DFT results

With DD-r2SCANH, we obtain for NaGeF2Br (space group P21/m) a calculated E_gap of 6.0 eV.
Calculations on Ni2SnSb (space group Pmmn) with HSE06 yield a calculated E_gap of 0.0 eV.
Calculations on the (100) surface of Pb2Sn2SeTe3 (space group C2/m) (21.8 Å film) with HSE06 yield a calculated E_gap of 0.6 eV.
With PBEsol, we obtain for Hg3CdTe4 (space group Pc) a calculated E_gap of 0.0 eV.
Calculations on the (11-20) surface plane of Ta2NbWC3 (space group R3m) (t_film = 6.2 Å) with HSE06 yield a calculated E_gap of 0.0 eV.
With HSE06, we obtain for the (110) surface plane of MgRuIn2 (space group Cmcm) (t_film = 9.7 Å) a calculated E_gap of 0.0 eV.
Calculations on the (010) surface plane of CoPTe (space group P2_1/c) (t_film = 11.5 Å) with BLYP yield a calculated E_gap of 0.0 eV.
When LaIr2 (Fd-3m) is measured, the band gap is 0 eV (a metal, no gap). With r2SCAN+rVV10, we obtain for cubic Laves phase LaIr2 a calculated E_gap of 0.0 eV.
Calculations on SrAl2As2 (space group P6_3/mmc) with GW (G₀W₀@r2SCAN) yield a calculated E_gap of 0.7 eV.
With HSE12, we obtain for the (11-20) surface of Cd4HgS2Se3 (space group R3m) (6.4 Å film) a calculated E_gap of 2.5 eV.
With HSE06, we obtain for K2SrZn2Se4 (space group C2/m) a calculated E_gap of 2.5 eV.
With r2SCAN, we obtain for KV2Br2Cl4 (space group C2) a calculated E_gap of 0.0 eV.